DFT results

With HSE, we obtain for the complex formed by Zn at the In position and N at the O position in c-diindium trioxide (in its lowest form at each charge) (remark: the supercell may bias an open shell's anisotropy; not checked against measurements) a lowest diagonal component of the elastic dipole tensor in its principal axes, for charge state +3 and a Fermi level at the valence band edge (positive if it swells the crystal) of 7.9 eV, an intermediate principal value of the elastic dipole tensor (positive = expansive) for charge state +3, Fermi level at the VBM of 11.0 eV and a maximum eigenvalue of the elastic dipole tensor P_ij for q = +3 and E_F = E_VBM (positive = expansive) of 17.2 eV. Calculations on the complex formed by Ge at the Al position and Ca at the Al position in alpha-aluminum(III) oxide (in its lowest form at each charge) with DD-r²SCAN (remark: the supercell may bias an open shell's anisotropy; not checked against measurements) yield a lowest diagonal component of the elastic dipole tensor in its principal axes, for charge state +2 and a Fermi level at the valence band edge (positive if it swells the crystal) of 17.1 eV, an intermediate principal value of the elastic dipole tensor (positive = expansive) for charge state +2, Fermi level at the VBM of 23.5 eV and a maximum eigenvalue of the elastic dipole tensor P_ij for q = +2 and E_F = E_VBM (positive = expansive) of 35.4 eV.